With r2SCAN+rVV10, we obtain for one Ta adatom at the A step of Re(0001), the step with a square microfacet a distance to the nearest Re atom (at the step's foot) of 2.55 Å, a Bader charge (at the step's foot) of 0.75 e and a magnitude of its Hirshfeld spin moment (at the step's foot) of 0.00 μB.